First-principles data

At the r2SCAN+rVV10 level, the reaction [C6H5S]* + HfCl4 → Cl* + [C6H5S]HfCl3* at a full inhibitor layer of benzenethiol (bound by PhSH → C6H5S* + ½ H2; 2.0 per nm²), less one molecule per cell, on clean W(110) surface (supercell area of 1.48 nm²) (remark: not checked against measurements; a higher saddle may lie on the way) shows a TS energy relative to separated reactants of -2.31 eV and an activation barrier from the adsorbed state of 0.89 eV.

According to HSE06-D3(BJ)//r2SCAN+rVV10, the reaction O-H* + Hf(MeCp)2Me(OMe) → O-Hf(MeCp)2Me* + MeOH (Hf(MeCp)2Me(OMe) = methoxo(methyl)bis(methylcyclopentadienyl)hafnium) at a full inhibitor layer of ethanol (bound by EtOH + OH* → C2H5O* + H2O; 5.9 per nm²) on amorphous HfO2 with 6.7 OH per 100 Å² of surface (supercell area of 1.19 nm²) (remark: not checked against measurements; a surface atom is drawn up, over an unknown barrier; an unconfirmed saddle; one patch of a glass that a learned potential made) has a TS energy relative to separated reactants of 2.07 eV, an activation barrier from the adsorbed state of 2.98 eV and a shift of the transition-state energy by the inhibitor, inhibited less uninhibited surface, each at its best site of 2.92 eV.

At the r2SCAN+rVV10 level, the reaction Hf(NMe2)4 → Hf(NMe2)3* + NMe2* (Hf(NMe2)4 = tetrakis(dimethylamido)hafnium) at a full inhibitor layer of aniline (bound by aniline → C6H6N* + ½ H2; 3.9 per nm²) on clean Cu(100) surface (supercell area of 1.01 nm²) (remark: not checked against measurements; a higher saddle may lie on the way; a lower path may exist; an unconfirmed saddle; the inhibitors move aside, over an unknown barrier) shows a TS energy relative to separated reactants of 1.98 eV and an activation barrier from the adsorbed state of 2.78 eV.

At the r2SCAN+rVV10 level, the reaction RuCpEt(CO)2 → Ru(C5H5)Et(CO)* + CO* (RuCpEt(CO)2 = dicarbonyl(cyclopentadienyl)(ethyl)ruthenium) at a full inhibitor layer of butanethiol (bound by BuSH → C4H9S* + ½ H2; 5.6 per nm²), less one molecule per cell, on bare (100) face of TiN (supercell area of 1.78 nm²) (remark: not checked against measurements; a higher saddle may lie on the way; a spectator ligand has slipped on or left its metal; an unconfirmed saddle; the inhibitors move aside, over an unknown barrier; the reference layer relaxed to a lower form) shows a TS energy relative to separated reactants of 2.45 eV and a shift of the transition-state energy by the inhibitor, inhibited less uninhibited surface, each at its best site of 3.07 eV.

At the optB88-vdW//r2SCAN+rVV10 level, the reaction Ru(tmm)(CO)3 → C7H5O3Ru* + H* (by C-H scission; Ru(tmm)(CO)3 = tricarbonyl(trimethylenemethane)ruthenium) at a full inhibitor layer of 1-octanethiol (bound by OctSH → C8H17S* + ½ H2; 5.7 per nm²), less one molecule per cell, on clean Ru(0001) surface (supercell area of 1.57 nm²) (remark: not checked against measurements; a higher saddle may lie on the way; the inhibitors move aside, over an unknown barrier; the reference layer relaxed to a lower form; the top may be a constrained point on the way into the layer) shows a TS energy relative to separated reactants of 0.93 eV and a shift of the transition-state energy by the inhibitor, inhibited less uninhibited surface, each at its best site of 3.65 eV.